Calculated properties

Formula & Space group & System & Functional & Remark & Result \\
\hline
amorphous In$_{2}$O$_{3}$ (a-In$_{2}$O$_{3}$) & - & In atom (bonded to 6 O; to 5 O without the defect; 3.31 Å from the defect) at an O vacancy holding one H (charge +1; as H on metal; the missing O was bonded to 3 In; nearest metals In at 1.6 Å, In at 2.2 Å, In at 2.4 Å, In at 3.1 Å and In at 3.8 Å) & DFT (r2SCAN) & such values missed their lab check, which had only other elements; a learned potential made the glass; includes a lasting rearrangement of the glass & quadrupole coupling C_Q of ¹¹⁵In 149 MHz; field-gradient asymmetry η 0.67 \\
AlPd & P2$_{1}$3 & 0.2 atomic percent excess aluminum & PBEsol + transition-state theory with r²SCAN vibrations & the same calculation in r2SCAN missed its lab check on diffusion in compounds & Arrhenius activation energy at 300 °C of the net-transport (not tracer) diffusivity of whole formula units 3.14 eV; log10 of the net-transport (not tracer) diffusivity of whole formula units in cm²/s at 100 °C -43.1; log10 of the net-transport (not tracer) diffusivity of whole formula units in cm²/s at 300 °C -28.4; log10 of the net-transport (not tracer) diffusivity of whole formula units in cm²/s at 400 °C -24.3 \\
the gas-phase dissociative electron attachment e⁻ + BCl2(NHtBu) → BCl(NHtBu) + Cl⁻ & - & - & ωB97M-V//ωB97X-D3(BJ) & not checked against measurements & thermochemical threshold energy at 0 K 1.63 eV \\
amorphous HfO2 on amorphous InGa3Zn2O8 & - & model's only O atom bonded to two In and one Ga in the amorphous InGa3Zn2O8 in a stack & PBEsol on HSE06 geometries & atoms' shifts narrowly missed their lab check; one small model of the interface & initial-state O 1s binding-energy shift (relative to the mean line inside the amorphous InGa3Zn2O8) -0.25 eV \\